DFT results

PBEsol on HSE06 geometries gives B$_\text{C}$ in 3C-SiC (F-43m, no. 216) (3C polytype, charge 0, spin 1/2, about C1 symmetry, nucleus: C with 4 Si at 1.89 to 1.91 Å, 3.04 Å from the atom with the most spin) an isotropic ¹³C hyperfine coupling a of 8.87 MHz, an axial ¹³C hyperfine coupling b (A∥ = a + 2b) of 6.24 MHz and a net spin on the atom (in its Voronoi cell) of 0.059 electrons.